Computed values

La2ScRh4Ga3 (P-4m2) by r²SCAN -> real part of the dielectric function at 633 nm 2.3, optical dielectric constant (imaginary part, 633 nm) 18
orthorhombic Ca3SbAs (Cmce, #64) by r2SCAN+rVV10 -> average volume per atom 29.6 Å3/atom
tetragonal Sr2SnSb4 (P-4m2, #115) by r2SCAN+rVV10 -> strontium 4d density of states at the Fermi energy per eV per strontium atom 0.25, tin 5s density of states at the Fermi energy per eV per tin atom 0.032, tin 5p density of states at the Fermi energy per eV per tin atom 0.018, antimony 5s density of states at the Fermi energy per eV per antimony atom 0.016, antimony 5p density of states at the Fermi energy per eV per antimony atom 0.23
trigonal AsTe (P-3m1, #164) by r2SCAN+rVV10 -> N(E_F) 0.043 per eV per atom
CaAl2TiO6 (C2/c) by r²SCAN -> energy above the hull (EAH) 93 meV/atom, cohesive energy (E_coh) 6.38 eV atom⁻¹, mass density 3.17 g/cm³
monoclinic Ni4CuGa (C2/m, #12) by r²SCAN -> calculated electronic band gap 0.00 eV
rhombohedral ZnMnBr4 (R-3m, #166) by HSE -> calculated minimum direct band gap 4.25 eV
hexagonal ordered W0.5Mo0.5Te1.5Se0.5 (P-6m2, #187) by r2SCAN+rVV10 -> shear modulus μ 32.4 GPa, elastic modulus 77.5 GPa, transverse contraction ratio 0.20, mass density 8.44 g/cm³, hydrostatic bulk modulus 35.1 GPa, universal anisotropy factor A_U 2.5